Formula & Symmetry & System & Method & Remark & Result \\
\hline
IrPdGe & P4/nmm & - & WC & - & N(E) within ~0.2 eV of E$_F$ 0.662 states/eV per atom \\
Ru-Ni compound Ru$_2$Ni & P4/nmm, no. 129 & - & SCAN & - & N(E) within ~0.2 eV of E$_F$ 1.238 states/eV per atom \\
ordered NbS$_{1.5}$Se$_{0.5}$ & - & 2D form, +4.8% biaxial strain in its plane & LDA & - & N(E) within ~0.2 eV of E$_F$ 0.861 states/eV per atom; total energy per atom referenced to zero strain 58.80 meV per atom; mean in-plane 2D stress (positive = tensile) 5.880 N/m \\
B$_2$InSb$_3$ & P3m1, no. 156 & - & PBE & - & N(E) within ~0.2 eV of E$_F$ 0.367 states/eV per atom \\
HfSTe & - & 2D form, on the lattice of MoSTe & r2SCAN & - & N(E) within ~0.2 eV of E$_F$ 1.009 states/eV per atom \\
Li-Cu compound Li$_2$Cu & R3m, no. 160 & - & rev-vdW-DF2 & doubtful & N(E) within ~0.2 eV of E$_F$ 0.365 states/eV per atom \\
rock-salt SY & - & - & r2SCAN & - & N(E) within ~0.2 eV of E$_F$ 0.426 states/eV per atom; mean Fermi speed 9.265 10⁵ m/s \\
Fe-Co compound Fe$_3$Co$_5$ & Pmm2, no. 25 & - & PBE & - & N(E) within ~0.2 eV of E$_F$ 0.891 states/eV per atom; spin polarisation near the Fermi level -59.38 %; largest atomic spin magnetic moment 2.580 μ_B \\
Ti3Nb3Ga2 & Pmm2 & - & PBEsol & - & N(E) within ~0.2 eV of E$_F$ 1.321 states/eV per atom \\
Ti2PdAu & Pmm2 & +1.5% uniaxial strain along [001] & LAK & - & N(E) within ~0.2 eV of E$_F$ 0.989 states/eV per atom; mean Fermi speed 2.848 10⁵ m/s; total energy per atom referenced to zero strain 2.050 meV per atom; uniaxial stress (+ tensile, − compressive) 2.412 GPa \\
cobalt hafnium silicide (Co$_2$HfSi$_2$) & I4/mmm, no. 139 & at 12 GPa & PBE & - & N(E) within ~0.2 eV of E$_F$ 0.464 states/eV per atom \\
calcium ruthenium oxide (CaRuO$_3$) & I4/mcm, no. 140 & - & PBEsol & - & N(E) within ~0.2 eV of E$_F$ 0.726 states/eV per atom; spin polarisation near the Fermi level -28.32 %; largest atomic spin magnetic moment 0.176 μ_B \\
AlAs$_3$InSb & Imm2, no. 44 & - & PBE & - & N(E) within ~0.2 eV of E$_F$ 0.285 states/eV per atom \\
B2 CaHg & - & - & r2SCAN & doubtful & N(E) within ~0.2 eV of E$_F$ 0.604 states/eV per atom; mean Fermi speed 7.674 10⁵ m/s \\
W-Mn compound WMn & Cmmm, no. 65 & - & r2SCAN & - & N(E) within ~0.2 eV of E$_F$ 0.764 states/eV per atom; mean Fermi speed 4.869 10⁵ m/s; spin polarisation near the Fermi level 13.41 %; largest atomic spin magnetic moment 2.134 μ_B \\
cubic Laves phase Al$_2$Lu & - & +1.5% biaxial strain in the (001) plane & r2SCAN & - & N(E) within ~0.2 eV of E$_F$ 0.541 states/eV per atom \\